Calculated properties

When triclinic Bi3VO7 (No. 2) is calculated with py-sc-fermi, on r²SCAN's energies with HSE06's band edges (remark: or more), the base-10 logarithm of the donor concentration in solid solution (atoms/cm³) is 21.3.